First-principles data

Compound & Space group & System & Functional & Remark & Result & experimental value \\
\hline
triclinic AuBa$_{2}$N$_{2}$ & P-1, no. 2 & neutral vacant barium site (Va$_{Ba}$), 30-atom host supercell, chemical potentials taken from the elemental phases & AM05 & doubtful: it includes the strain energy of another functional's geometry & energy of formation 2.93 eV & - \\
tetragonal V$_8$Rh & I4/mmm, No. 139 & neutral $\mathrm{Rh_{V}}$ defect (next to 8 V), Rh-rich environment, 27 atoms per supercell & MACE-MPA-0 (machine-learned potential) & - & energy of formation -1.03 eV & - \\
tetragonal Sc$_3$RuPt$_2$ & P4/mmm, No. 123 & (110) slab, 7.0 Å thick layer & r2SCAN & - & vacuum work function 3.99 eV & - \\
V2GaC & P63/mmc & Li substituting for Ga, 1 in 8 & r2SCAN & - & lattice constant a 2.912 Å; c 12.87 Å; ⟨d⟩ from the doped site to its 12 NNs 2.822 Å; relative change in volume per atom 0.314 % & - \\
CrGeO4 & I41md & (110) surface, 4.4 Å film & HSE06 & - & theoretical bandgap 2.31 eV & - \\
Zr3Pt3ZnAl2 & - & (010) film, about 12 Å thick ({10-10} on the underlying hexagonal axes), with Cu for the outermost Pt & HISS+SOC & - & vacuum work function 3.70 eV & - \\
rhombohedral LaYSbBi & R3m, No. 160 & - & r2SCAN+SOC & - & E$_f$ -1.34 eV/atom & - \\
Hf2TiCu4Si4 & C2/m & neutral Si vacancy (next to 6 Cu, 2 Hf and 1 Ti), 33-atom cell, from the pure elements & PBEsol & - & energy of formation 2.16 eV & - \\
LaPdSi & P63/mmc & (11-20) surface, 6.3 Å film & HSE12s & - & vacuum work function 3.45 eV & - \\
orthorhombic mercury selenide & Pnma, No. 62 & - & PBE0 & - & theoretical largest energy gap near the Fermi level 1.534 eV; theoretical HOMO-LUMO energy gap ΔE$_{HL}$ 1.534 eV & HgSe (F-43m): band gap 0.0 eV (zero-gap material) \\
trigonal Y$_2$ZrN$_3$ & P-3m1, No. 164 & - & vdW-DF3-opt2 & - & mean density of states in a window of roughly ±0.2 eV centred on E$_F$ 0.194 states/eV per atom & - \\
rhombohedral Pb$_4$CdSTe$_4$ & R-3m, No. 166 & (11-20) slab, 6.6 Å thick layer & r2SCAN+rVV10 & - & E$_{vac}$ − E$_{VBM}$ 4.74 eV & - \\
monoclinic tritin tetroxide & P2$_1$/c, No. 14 & $\mathrm{Tl_{Sn}}$ defect (3-fold site), 1 out of 12 & HSE06 & doubtful: it includes the strain energy of another functional's geometry & substitutional energy 2.31 eV & - \\
orthorhombic Ba$_2$CdSb$_2$ & Cmc2$_1$, No. 36 & (100) slab, 7.3 Å thick layer & HSE06 & - & mean nearest-neighbour (NN) spacing 3.064 Å; distance between the top and bottom atomic planes of the slab 5.302 Å; minimum nearest-neighbour distance 2.772 Å & - \\
cubic PtZnIn & F-43m, No. 216 & (110) slab, 6.5 Å thick layer & HSE06 & - & mean density of states in a window of roughly ±0.2 eV centred on E$_F$ 0.405 states/eV per atom & - \\
tetragonal Y$_5$SiSe$_4$ & I4/m, No. 87 & neutral $\mathrm{Se_{i}}$ defect, periodic cell with 30 atoms & r2SCAN & - & greatest distance moved by any host atom 0.358 Å & - \\
trigonal BaCaCu$_2$Si$_2$ & P-3m1, No. 164 & (11-20) slab, 6.1 Å thick layer & SevenNet-l3i5 (machine-learned potential) & - & surface formation energy 0.92 J/m² & - \\
rhombohedral LuBiO$_2$ & R-3m, No. 166 & (11-20) slab, 3.4 Å thick layer & PBEsol & - & surface formation energy 0.92 J/m² & - \\
Sr3YIr8 & Cm & neutral Ir vacancy (site 3 of 4), 36-atom cell & PBEsol & - & mean density of states in a window of roughly ±0.4 eV centred on E$_F$ 0.812 states/eV per atom & - \\
monoclinic Co$_2$Ni$_2$Ru$_3$ & Cm, No. 8 & - & PBEsol & - & mean density of states in a window of roughly ±0.4 eV centred on E$_F$ 1.368 states/eV per atom; spin polarization P close to the Fermi level -3.23 %; largest local spin magnetic moment μ$_{spin}$ 1.489 μB & - \\
orthorhombic Pd$_3$Ge & Pnma, No. 62 & (010) slab, 3.9 Å thick layer & PBEsol & - & surface formation energy 1.80 J/m² & - \\
monoclinic SrCa$_4$S$_5$ & C2/m, No. 12 & (100) slab, 5.8 Å thick layer & PBEsol+D3(BJ) & - & theoretical direct band gap 0.917 eV & - \\
orthorhombic Cs$_2$Cu$_2$SSe & Amm2, No. 38 & (010) slab, 10.7 Å thick layer & HSE06 & - & mean nearest-neighbour (NN) spacing 2.586 Å; distance between the top and bottom atomic planes of the slab 8.747 Å; minimum nearest-neighbour distance 2.154 Å & - \\
Ti2FeIr & P4/mmm & (110) surface, 4.2 Å film & r2SCAN & doubtful & net spin moment 0.09 μB/atom & - \\